Calculated properties

monoclinic NbMo5 in C2/m was studied in hybrid DFT (HSE06), where its calculated band gap equals 0.0 eV.
CoPtSe4 in P2/m was studied in rVV10, where its lowest optical phonon at the zone centre (negative if imaginary) equals 105.8 cm⁻¹.
The (110) surface of YScIrNi in F-43m (11.6 Å film) was studied in rev-vdW-DF2 (remark: doubtful: it includes the strain energy of another functional's geometry), where its surface energy equals 1.5 J/m2.
A neutral germanium vacancy defect (next to 4 Ta, 4 V and 1 Zr) in tetragonal ZrTaV2Ge2 in P4mm (24-atom simulation cell, with respect to the elemental phases) was studied in DFT (r2SCAN), where its defect formation energy equals 4.1 eV.
Within hybrid DFT (HSE06), silver incorporated on the copper sublattice in cubic CuAl2O4 in Fd-3m (substitution level 1/4) is found to have a net spin moment of the cell of 4 μB and a largest spin moment on one atom of 0.806 μB.
the cubic ZrMnRh2 (110) surface in Fm-3m (thickness t = 6.6 Å) was studied in hybrid DFT (HSE06) (remark: doubtful: it includes the strain energy of another functional's geometry), where its surface energy equals 2.0 J/m2.
the monoclinic CaTiF6 (100) surface in C2/m (thickness t = 12.3 Å) was studied in optB88-vdW (remark: doubtful: this method may have relaxed the cell to another structure than the given one), where its electron affinity equals 4.9 eV.
rhombohedral La6SeSO6 in R3 was studied in hybrid DFT (HSE06), where its energy of mixing from La3SO3 and La3SeO3 in the R-3 structure equals 2.662 meV/atom.
Scandium incorporated on the calcium sublattice in tetragonal CaPd6Bi in P4/mmm (substitution level 1/4) was studied in HSEsol, where its density of states within about 0.4 eV of the Fermi level equals 0.267 states/eV per atom.
A neutral Ca vacancy (5-fold site) in Ca2MnGe2 in C2/m (30-atom cell) was studied in PBEsol+DMFT, where its largest lasting moment of a d shell in the paramagnet equals 3.237 μB and its largest instantaneous moment of a d shell equals 3.440 μB.
Within hybrid DFT (HSE06), Pd5Ag2Cu2Sn3 in Imm2 is found to have a calculated band gap of 0.0 eV.
Within DFT (PBEsol), orthorhombic HfTi3Ge4 in Pmmm is found to have a density of states within about 0.4 eV of the Fermi level of 0.592 states/eV per atom.
Within hybrid DFT (HSE06), Li substituting for Zn (4-fold site) in Sr2Zn3InAl4 in C222 (1 in 9) is found to have a substitution energy of -0.1 eV.
Within r2SCAN+SOC, the tetragonal Sr2IrN2 (001) surface in I4/mmm (thickness t = 18.6 Å) is found to have a density of states within about 0.2 eV of the Fermi level of 0.729 states/eV per atom.
Bi2Pd in Fm-3m was studied in DFT (PBEsol), where its density of states within about 0.2 eV of the Fermi level equals 0.367 states/eV per atom and its mean Fermi velocity equals 8.214 10⁵ m/s.
Arsenic incorporated on the phosphorus sublattice in a sheet of GeP (substitution level 1/18) was studied in DFT (PBEsol), where its electron affinity equals 4.5 eV.
Within r2SCAN+rVV10, a neutral yttrium vacancy defect in rhombohedral Ca3Y3AgS8 in R-3m (periodic cell with 30 atoms) is found to have a calculated gap between filled and empty levels of 0.273 eV.
Within DFT (PBEsol), a 2D form of CaI2 is found to have an ionization energy of 6.7 eV.
Within DFT (PBEsol), zinc incorporated on the aluminum sublattice (site 3 of 4) in monoclinic Al6PAs5 in Cm (substitution level 1/18) is found to have a lattice constant a of 6.926 Å, a lattice constant b of 11.95 Å, a lattice constant c of 6.911 Å, a mean distance from the doped site to its 4 nearest neighbours of 2.426 Å and a change in volume per atom of -0.199 %.
Within r2SCAN+rVV10, Ni substituting for Rh in a sheet of RhAlCl6 (1 in 4) (remark: doubtful: it includes the strain energy of another functional's geometry) is found to have a substitution energy of 0.5 eV.
Ga substituting for Sb in La5Sb3 in P63/mcm (1 in 12) was studied in DFT (PBEsol), where its density of states within about 0.4 eV of the Fermi level equals 1.076 states/eV per atom.
Within BEEF-vdW, orthorhombic Hf3SiC in Cmcm is found to have a density of states within about 0.2 eV of the Fermi level of 0.515 states/eV per atom.
Within DFT (LDA), the cubic HfAgCuIn (110) surface in F-43m (thickness t = 13.8 Å) (remark: doubtful: the cells may differ in a second way, such as a distortion that only some of them made, so their differences needn't come from the stated change) is found to have a work function of 4.6 eV.
Within hybrid DFT (HSE06), the (10-10) surface of Fe2Co in P-3m1 (13.7 Å film) is found to have a net moment of 2.5 μB/atom.